NiAl (space group Pm-3m), dissolved Zr, rich limits set by the pure elements or spontaneous vacancies, ignoring other compounds
functional: r2SCAN meta-GGA
remark: this method missed its lab check; this route is in doubt
activation energy for Ni-vacancy-mediated diffusion at equilibrium under Ni-rich conditions, referenced to the most stable site: 6.59 eV
activation energy for Al-vacancy-mediated diffusion at equilibrium under Ni-rich conditions, referenced to the most stable site: 2.69 eV
activation energy for Ni-vacancy-mediated diffusion at equilibrium under Al-rich conditions, referenced to the most stable site: 3.42 eV
activation energy for Al-vacancy-mediated diffusion at equilibrium under Al-rich conditions, referenced to the most stable site: 3.75 eV